Ta5Mo (P-1) / r2SCAN-L / calculated bandgap energy 0.00 eV